Simulation summary

compound & symmetry & system & method & substitutional energy [eV] \\
\hline
ScHfZr$_{2}$ & P4/mmm, no. 123 & Ta substituting for Hf, 1 in every 8 substituted & DFT-r2SCAN & 0.5 \\
Pt$_{3}$AgCu$_{8}$ & Pmmm, no. 47 & Fe substituting for Pt (next to 12 Cu), 1 in every 12 substituted & DFT-PBEsol & 1.4 \\